Simulation summary

Crystal & Space group & Functional & Remark & Result \\
\hline
MnK$_2$CsCl$_8$ & P2/m, No. 10 & r2SCAN+U+rVV10 & - & net spin moment 0.00 μB/atom \\
LiFeVP$_2$O$_{10}$H$_2$ & P1, No. 1 & r2SCAN+U shifted to the HSE06 gap & - & direct absorption edge (α = 1 μm⁻¹) 3.37 eV; theoretical E$_{onset}$ − E$_g$ 0.30 eV; direct absorption edge (α = 10 μm⁻¹) 4.03 eV; direct optical absorption coefficient α at λ = 589 nm 0.00 per μm; ideal PCE at 0.5 μm absorber thickness (direct transitions only) 1.4 % \\
LiAc(SO4)2 & P-3m1 & r2SCAN & - & NN S–O separation 1.47 Å; NN Li–O separation 2.10 Å; NN Ac–O separation 2.63 Å \\
CrP$_3$O$_9$ & P2$_1$/c, No. 14 & r2SCAN+U & - & dE_g/dP 66.6 meV/GPa; theoretical volume deformation potential of the band gap a$_V$ -3.57 eV; theoretical change in the smallest direct energy gap per unit volumetric strain -3.57 eV; normalized volume derivative of the magnetic moment, (V/M)(dM/dV) 0.01; bulk modulus (K) 53.5 GPa \\
AgPtLaCa & Amm2, No. 38 & r2SCAN & metallic, and in good metals electrons carry most of the heat & Pugh's ductility index (B/G) 2.77; longitudinal acoustic velocity 3.41 km s⁻¹; shear sound velocity 1.68 km s⁻¹; average elastic wave velocity v$_m$ 1.89 km s⁻¹; Debye temperature 191 K; glass limit of κ$_{lat}$ 0.43 W m-1 K-1 \\
PaNa$_5$S$_5$ & C2/m, No. 12 & r2SCAN + spin-orbit coupling & - & spin-splitting energy ΔE (VB) 0.00 meV; α (VB spin splitting) 0.00 eV Å; conduction-band spin splitting Δ$_c$ 0.00 meV; CB spin-splitting coefficient α 0.00 eV Å \\
CuLaSrSe$_3$ & P2$_1$/m, No. 11 & r2SCAN+rVV10 & - & mean atomic volume 27.2 Å³/atom \\
PdMoTi$_6$ & I4/mmm, No. 139 & r2SCAN & - & net spin moment 0.00 μB/atom \\
CdAg$_2$SiSe$_2$S$_2$ & C2, No. 5 & r2SCAN shifted to the HSE06 gap & - & theoretical E$_{onset}$ − E$_g$ 0.19 eV; direct absorption edge (α = 10 μm⁻¹) 3.23 eV; direct optical absorption coefficient α at λ = 589 nm 2.1 per μm; ideal PCE at 0.5 μm absorber thickness (direct transitions only) 20.7 % \\
In$_5$KI$_6$ & C2/m, No. 12 & r2SCAN+rVV10 & - & theoretical energy gap 1.69 eV \\
ScPt2Au & I4/mmm & r2SCAN & - & interband part of Im ε(ω) at a photon energy of 0.5 eV 2.8; interband part of Im ε(ω) at a photon energy of 0.75 eV 4.6; interband part of Im ε(ω) at a photon energy of 1 eV 13; interband part of Im ε(ω) at a photon energy of 1.25 eV 22; interband part of Im ε(ω) at a photon energy of 1.5 eV 27; interband part of Im ε(ω) at a photon energy of 2 eV 28 \\
V$_2$Pt$_3$Se$_8$ & Pbam, No. 55 & r2SCAN & - & Pugh's ductility index (B/G) 1.90; longitudinal acoustic velocity 2.76 km s⁻¹; shear sound velocity 1.53 km s⁻¹; average elastic wave velocity v$_m$ 1.71 km s⁻¹; Debye temperature 181 K; glass limit of κ$_{lat}$ 0.41 W m-1 K-1 \\
Ba2PdAu6Si & R-3m & r2SCAN & - & ρλ product along the least favorable axis 31.5 ×10⁻¹⁶ Ω m² \\
Pt$_2$RhMgB & P4/mmm, No. 123 & r2SCAN & - & NN Rh–B separation 2.05 Å; NN Pt–B separation 2.08 Å; NN Mg–Pt separation 2.92 Å \\
IrNi$_2$Ta$_2$ & P4/mbm, No. 127 & r2SCAN & metallic, and in good metals electrons carry most of the heat & Pugh's ductility index (B/G) 2.03; longitudinal acoustic velocity 5.33 km s⁻¹; shear sound velocity 2.90 km s⁻¹; average elastic wave velocity v$_m$ 3.24 km s⁻¹; Debye temperature 400 K; glass limit of κ$_{lat}$ 1.1 W m-1 K-1 \\
Bi$_2$Sc$_5$As & Pnma, No. 62 & r2SCAN & - & DOS at the Fermi level 0.72 per eV per atom \\
ZnPt$_2$CoSc$_4$ & R$\bar{3}$m, No. 166 & r2SCAN & - & mean atoms-in-molecules (AIM) charge on Sc 1.59 e; mean atoms-in-molecules (AIM) charge on Co -0.95 e; mean atoms-in-molecules (AIM) charge on Pt -2.33 e; mean atoms-in-molecules (AIM) charge on Zn -0.73 e \\
Ag2TeSe3 & Immm & r2SCAN & - & ρλ product along the least favorable axis 38.8 ×10⁻¹⁶ Ω m² \\
Zn3MnS4 & P-43m & r2SCAN shifted to the HSE06 gap & - & n$_∞$ 2.28; optical dielectric constant 5.20; index of refraction n for 589 nm light 2.38; Abbe number (ν$_d$) 18; direct absorption edge (α = 1 μm⁻¹) 3.25 eV; theoretical E$_{onset}$ − E$_g$ 0.06 eV \\
In$_2$IrMgBa & P4/mmm, No. 123 & r2SCAN & - & total spin magnetic moment with spin-orbit coupling 0.52 μB per formula unit \\
InRu$_6$Hf$_5$ & Immm, No. 71 & r2SCAN & - & mean atomic volume 16.7 Å³/atom \\
Pd$_2$NiCa$_8$ & Cm, No. 8 & r2SCAN & - & DOS at the Fermi level 0.48 per eV per atom \\
Cu2NiSnS4 & P1 & r2SCAN & - & mean atomic volume 19.2 Å³/atom \\
Cu$_2$C$_3$N$_3$H$_5$I$_2$ & P$\bar{1}$, No. 2 & HSE06 & - & theoretical smallest direct gap 3.37 eV; theoretical energy gap including spin-orbit interaction 3.23 eV; theoretical E$_g$^dir (with SOC) 3.28 eV \\
IrNaK$_2$H$_6$ & Fm$\bar{3}$m, No. 225 & r2SCAN & - & cohesive energy with SOC 2.78 eV atom⁻¹ \\
scheelite-type CaMoO4 & I41/a & r2SCAN & - & electric field gradient V$_{zz}$ at Ca -1.24 ×10²¹ V/m²; η$_Q$(Ca) 0.00; magnitude of the Ca quadrupole coupling constant 1.23 MHz; highest Ca NQR frequency 0.263 MHz; electric field gradient V$_{zz}$ at Mo 6.52 ×10²¹ V/m²; η$_Q$(Mo) 0.00 \\
SnNpCl$_6$ & R$\bar{3}$, No. 148 & r2SCAN+rVV10 & - & NN Np–Cl separation 2.61 Å; NN Sn–Cl separation 2.82 Å \\
ScCaRbCl$_6$ & P$\bar{3}$1c, No. 163 & r2SCAN+rVV10 & - & hole effective mass in the ab plane 17 m₀; hole effective mass along [001] 11 m₀ \\
NiZr$_3$Sc$_3$Te$_2$ & P$\bar{6}$2m, No. 189 & r2SCAN & - & color coordinate L* 73; redness (a*) 6; CIELAB b* 1; chroma (C*$_{ab}$) 6 \\
AlV$_3$H$_3$ & Pm$\bar{3}$n, No. 223 & r2SCAN & - & heat of formation -0.30 eV atom⁻¹ \\
CaCrO2Br & C2/m & r2SCAN+U & - & NN Cr–O separation 1.89 Å; NN Ca–O separation 2.26 Å; NN Ca–Br separation 2.95 Å \\
Ba2Ga2Ge & C2/m & r2SCAN & - & ρλ product along the least favorable axis 78.6 ×10⁻¹⁶ Ω m² \\